Q: What does LDA give for beta-beryllium oxide (-2% uniaxial strain along [100])?
A: The m$_e$* is 0.62 m_0.

Q: What does HSE06+D3 give for InSeCl (indium selenide chloride) in P3m1, no. 156?
A: The m$_e$* is 0.26 m_0.

Task: estimate the HISS+SOC result for Ca$_2$Lu$_2$O$_5$ in P4/mmm, no. 123.
Answer: m$_e$* 0.41 m_0

Q: What does HSE06 give for ordered Cs$_{0.5}$Na$_{0.5}$O in C2/c, no. 15?
A: The m$_e$* is 0.82 m_0.

Task: estimate the BEEF-vdW result for C6Al2Cl10N2S4 in P-1 (at 2 GPa) (remark: doubtful).
Answer: m$_e$* 1.95 m_0

Q: What does r2SCAN give for BiSeO in I4/mmm, no. 139?
A: The m$_e$* is 0.28 m_0.

Task: estimate the r2SCAN+D4 result for C$_5$H$_4$O$_3$ in P2$_1$/c, no. 14 (at 6 GPa).
Answer: m$_e$* 2.25 m_0

Q: What does PBEsol give for Ga$_2$SiSe in I-42d, no. 122 (remark: doubtful)?
A: The m$_e$* is 0.07 m_0.